With HSE06, we obtain for CuHg₂AlS₄ (I4̄, no. 82) a theoretical band gap of 1.43 eV. Calculations on substitutional titanium on the hafnium site (next to 3 C and 3 N) in Hf₃Zr₂C₂N₃ (C2/m, no. 12) (site fraction 1/9) with r²SCAN+SOC yield a density of states within about 0.4 eV of the Fermi level of 0.225 states/eV per atom.